DFT results

amorphous Ga-Zn mixed oxide with a molar Ga-to-Zn ratio of 2:1, Ga atom (bonded to 4 O; to 5 O without the defect; 3.48 Å from the defect) at an O vacancy (charge +2; the missing O was bonded to 3 Ga; nearest metals Ga at 2.4 Å, Ga at 2.5 Å, Ga at 2.6 Å, Ga at 2.8 Å and Zn at 3.0 Å) / DFT-r2SCAN (remark: not checked against measurements; a learned potential made the glass; includes a lasting rearrangement of the glass; without the cell's charged background, about 0.2 eV higher per unit of positive charge; with the core hole its sign may differ) / initial-state Ga 1s core-level binding energy shift relative to the Ga average in the defect-free film -0.17 eV / Ga 1s binding energy shift without final-state effects, relative to the same atom in the absence of the defect 0.00 eV
Si(001)–HfO₂ interface, Si atom (bonded to 4 Si at 2.33 to 2.37 Å; 1.8 Å into the Si from the interface) in a stack / DFT-HSE06 (remark: one small model of the interface) / Si IAO charge (ground state) -0.15 e
(3 NH₂ + 1 NH₃) per 4 top Al atoms on AlN(0001), (2,4-dimethylpentadienyl)(ethylcyclopentadienyl)ruthenium adsorbed, 1.00 nm² cell, gas at 10 Pa / transition-state theory on ωB97M-V//r2SCAN+rVV10 (remark: not checked against measurements; crowded by its periodic images; the polar slab has an unscreened field) / log₁₀ of the equilibrium fractional surface coverage of the undissociated molecule at 250 °C, reactions excluded -5.7
amorphous In-Ga-Zn-O (In:Ga:Zn = 2:2:1), H atom (of a hydroxyl; nearest O at 0.963 and 2.36 Å; its O has In at 2.14 Å (which has 6 O), In at 2.15 Å (5 O)) at interstitial H (charge -1; as a hydroxyl; nearest metals In at 2.6 Å, In at 2.6 Å, In at 2.8 Å, Zn at 3.1 Å and In at 3.2 Å) / HSE06 on r2SCAN geometries (remark: such values missed their lab check, which had only other elements; a learned potential made the glass; metals trap two of the electrons, and in HSE06 such forms are almost never as stable as charge +1; includes a lasting rearrangement of the glass) / quadrupolar coupling C_Q(²H) 0.313 MHz / η_Q 0.03
monoclinic WO₃ (tungsten trioxide) (P2₁/c), H replacing O, on the 4e site with 2 W neighbours at a mean 1.91 Å / DD-RSH-CAM / nearest-neighbor H-W distance (charge state +1) 1.91 Å / H off-site displacement, q = +1 0.09 Å / nearest-neighbor H-W distance (charge state 0) 1.93 Å / H off-site displacement, q = 0 0.14 Å
the reactant complex of the gas-phase ligand exchange Cu(acac)2 + BH3 → CuH(acac) + BH2OC(CH3)(CHC(CH3)(O)), doublet; acac: acetylacetonate / PW6B95-D3(BJ)//ωB97X-D3(BJ) (remark: not checked against measurements) / enthalpy minus the summed enthalpies of the isolated reactants, all at 298 K -79.2 kJ mol⁻¹
wurtzite Al0.83Sc0.17N with Gd on 16.7% of the cation sites, stress-free, one quasi-random Al32Sc8Gd8N48 cell, single domain / DFT-r2SCAN (remark: not checked against measurements) / elastic stiffness coefficient c11 (Voigt notation) 269 GPa / elastic stiffness coefficient c12 (Voigt notation) 137 GPa / elastic stiffness coefficient c13 (Voigt notation) 121 GPa / elastic stiffness coefficient c33 (Voigt notation) 233 GPa / elastic stiffness coefficient c44 (Voigt notation) 84 GPa
gaseous SOBr⁺, singlet, cation of: bromooxosulfur / ωB97X-D3(BJ) / harmonic frequency 1 of 3 (lowest to highest) 323 1/cm / harmonic frequency 2 of 3 (lowest to highest) 530 1/cm / harmonic frequency 3 of 3 (lowest to highest) 1382 1/cm
reaction Ru(tmm)(CO)3* + O* → Ru(CO)3* + CH2C(CH2)CH2O* on Ru(0001) precovered with 5.0 O per nm², 1.59 nm² cell, tmm: trimethylenemethane / r2SCAN+rVV10//rev-vdW-DF2 (remark: the same calculation in rev-vdW-DF2 missed its lab check on clean surfaces' barriers; the barrier may be too low, as DFT didn't follow the whole path; DFT didn't follow the whole path; the saddle is mainly another motion than the bond's breaking) / ΔE‡ from the separately adsorbed reactants 1.37 eV
low-density a-InGaZnO₄ (ρ = 5.24 g/cm³), O atom (bonded to 2 Ga and 1 Zn at 1.83 to 2.09 Å), defect-free, quenched sample 5 / HSE06 on r2SCAN geometries (remark: such values missed their lab check; a learned potential made the glass) / oxygen-17 quadrupolar coupling C_Q 4.79 MHz
amorphous In-Ga-Zn-O (In:Ga:Zn = 10:1:1), O atom (neighbours In at 2.17 Å (which has 6 O), In at 2.18 Å (5 O), In at 2.33 Å (7 O), In at 2.59 Å (6 O)), defect-free, quenched sample 2, 1 eV broadening, energy scale calibrated to ZnO's measured peak / r2SCAN with a full core hole (remark: such values missed their lab check; a learned potential made the glass) / O K-edge absorption onset at a cross section of 0.25 Mb 530.89 eV / O K-edge XAS centroid (528–548 eV) 537.93 eV / 1st peak energy in O K-XANES (of 3 peaks) 532.6 eV / photon energy of O K-edge absorption peak 2 of 3 536.7 eV / E_peak (O K-edge absorption, peak 3 of 3) 540.6 eV
gas-phase ligand exchange CoCp(CO)2 + AlH3 → CoH(CO)2 + AlH2Cp / CCSD(T)//ωB97X-D3(BJ) (remark: not checked against measurements) / heat of reaction ΔH at 298 K 211.7 kJ mol⁻¹